DFT results

r2SCAN + SOC predicts that C14 ScRu2 (remark: not checked against measurements) has an electron-phonon coupling constant λ of 1.01, a transport electron-phonon coupling constant λ_tr (along a) of 0.932, a transport electron-phonon coupling constant λ_tr (along c) of 0.965 and a logarithmic average phonon energy ω_log of 15.1 meV. RPBE on r2SCAN geometries predicts that Pt migration by the vacancy mechanism in Ti5Si3 (P63/mcm) (on Ti's site, paired with a vacancy of Ti) (remark: not checked against measurements; a lower electronic state may exist) has a solute-vacancy binding energy (positive if they attract) of 0.48 eV. r2SCAN+rVV10 predicts that an unsupported (10-10) nanosheet of 8 cation layers taken from the wurtzite polymorph of GaN (P6_3mc) (pristine surface) (remark: not checked against measurements) has a mean bond length in cation layer 1 (counted from the surface, mean of both faces) of 1.902 Å, a mean bond length in cation layer 2 (counted from the surface, mean of both faces) of 1.949 Å, a mean bond length in cation layer 3 (counted from the surface, mean of both faces) of 1.948 Å and a mean bond length in cation layer 4 (counted from the surface, mean of both faces) of 1.948 Å. HSE06 (partly with r2SCAN force constants) + T-matrix and Boltzmann transport predicts that S on O's site in wurtzite ZnO (P63mc) (neutral, averaged over directions) (remark: the same calculation in r2SCAN missed its lab check) has a lattice thermal conductivity at 300 K (1e17 defects/cm³) of 54.1 W/(m K), a lattice thermal conductivity at 300 K (1e18 defects/cm³) of 54.0 W/(m K), a lattice thermal conductivity at 300 K (1e19 defects/cm³) of 52.6 W/(m K), a lattice thermal conductivity at 300 K (1e20 defects/cm³) of 44.2 W/(m K) and a lattice thermal conductivity at 300 K (1e21 defects/cm³) of 25.8 W/(m K). HSE06 on r2SCAN geometries predicts that an In atom (bonded to 6 O; to 5 O without the defect; 3.69 Å from the defect) at interstitial H (charge -1; as a hydroxyl; nearest metals Ga at 2.5 Å, In at 2.6 Å, In at 2.8 Å, In at 2.8 Å and In at 3.1 Å) in low-density amorphous InGaZnO4 (5.24 g/cm³) (remark: such values missed their lab check, which had only other elements; a learned potential made the glass; metals trap two of the electrons, and in HSE06 such forms are almost never as stable as charge +1) has a quadrupole coupling C_Q of ¹¹⁵In of -209 MHz. r2SCAN+rVV10 predicts that a 4-layer stack of H-MoTe2 in AbA BcB AbA BaB stacking (registry given bottom first, anions in caps) (remark: not checked against measurements) has a mean electrostatic potential at layer 2's atoms minus layer 1's (from the bottom) of -41.8 mV, an electron transfer upward from layer 1 to layer 2 of 1.44 ×10¹² cm⁻², a mean electrostatic potential at layer 3's atoms minus layer 2's (from the bottom) of 48.7 mV, an electron transfer upward from layer 2 to layer 3 of -1.58 ×10¹² cm⁻², a mean electrostatic potential at layer 4's atoms minus layer 3's (from the bottom) of -5.4 mV and an electron transfer upward from layer 3 to layer 4 of 0.09 ×10¹² cm⁻². CCSD(T)//ωB97X-D3(BJ) gives the ionizing electron–Ag(C2H4) collision yielding C2H4⁺ + Ag + 2e in the gas phase (remark: not checked against measurements) a thermochemical threshold energy at 0 K of 10.56 eV. RPBE//rev-vdW-DF2 gives the reaction MoCp2* → Mo(Cp)* + (Cp)* on Mo(111) an activation barrier from the adsorbed reactant of 0.59 eV.